α-cristobalite SiO2(101) with 4.9 single silanols per nm², surface O atom (bonded to Si, and to Ni of the adsorbate; level with the adsorbate-free surface's top heavy atom) beside the adsorbed product of the step O-H* + NiCp2 → O-Ni(C5H5)* + CpH, coverage 0.61 per nm² by HSE06 ΔSCF on r2SCAN+rVV10 geometries (remark: its lab check passed, but had no case like this; the product may have lower forms) => O 1s core-level binding energy (CLBE, from the surface's pre-adsorption vacuum level, aligned to one measured peak) 536.70 eV, O 1s BE shift from the substrate signal -1.25 eV
non-crystalline HfO2 carrying 6.7 fluorine atoms per nm² of surface, O atom (bonded to C, and to Hf of the surface; accepting an H bond from O) of intact adsorbed acetylacetone (enol), 0.84 nm⁻² coverage by HSE06 ΔSCF on r2SCAN+rVV10 geometries (remark: its lab check passed, but had no case like this; one small patch, and a learned potential made the glass; the surface is metastable, as it has a lower form) => O 1s core-level binding energy (CLBE, from the surface's pre-adsorption vacuum level, aligned to one measured peak) 538.40 eV, O 1s BE shift from the substrate signal 2.77 eV